First-principles data

SrPtH4 (Immm, no. 71) was studied in DFT (PBEsol), where its transverse speed of sound in a polycrystal equals 1.730 km/s and its elastic Debye temperature equals 252.4 K.
Within EAM (force field), TiPt5Au3 (Imm2, no. 44) is found to have a transverse speed of sound in a polycrystal of 1.345 km/s and an elastic Debye temperature of 180.9 K.
Be3HgTe2S2 (Cmm2, no. 35) was studied in hybrid DFT (HSE06), where its transverse speed of sound in a polycrystal equals 2.514 km/s and its elastic Debye temperature equals 302.7 K.
Pt4SnGe3Se4 (P1, no. 1) was studied in PET-OMat-S (machine-learned potential), where its transverse speed of sound in a polycrystal equals 2.378 km/s and its elastic Debye temperature equals 292.3 K.
Zr4Rh4In3Ga (Imm2, no. 44) was studied in PET-MAD-S 1.6 (machine-learned potential), where its transverse speed of sound in a polycrystal equals 1.718 km/s and its elastic Debye temperature equals 219.3 K.
BaSr2Zn3O6 (C2, no. 5) was studied in MACE-MPA-0 (machine-learned potential), where its transverse speed of sound in a polycrystal equals 2.392 km/s and its elastic Debye temperature equals 314.6 K.
Y5Sc3C2N2S4 (Cm, no. 8) was studied in PET-OMat-S (machine-learned potential), where its transverse speed of sound in a polycrystal equals 4.132 km/s and its elastic Debye temperature equals 528.3 K.
SrCo2Sb2 (I4/mmm, no. 139) was studied in DFT (PBEsol), where its transverse speed of sound in a polycrystal equals 2.322 km/s and its elastic Debye temperature equals 282.0 K.
Y10CdAg (I4/mmm, no. 139) was studied in DFT (r2SCAN), where its transverse speed of sound in a polycrystal equals 2.012 km/s and its elastic Debye temperature equals 213.5 K.
Ga2AlP2Sb (Imm2, no. 44) was studied in DFT (PBEsol), where its transverse speed of sound in a polycrystal equals 3.137 km/s and its elastic Debye temperature equals 366.2 K.
Within PET-OMat-S (machine-learned potential), Ni6CuAgAl4 (I4/mmm, no. 139) is found to have a transverse speed of sound in a polycrystal of 2.426 km/s and an elastic Debye temperature of 353.4 K.
Within DFT (r2SCAN), BaCaAuO2Cl (P2/m, no. 10) is found to have a transverse speed of sound in a polycrystal of 1.853 km/s and an elastic Debye temperature of 219.6 K.